First-principles data

We ran r²SCAN on MgThN2 [Pnma, no. 62] and found that its electron mass parallel to the b-axis is 0.45 m0, its conduction-band effective mass along c is 0.54 m0 and its electron effective mass along a is 0.89 m0.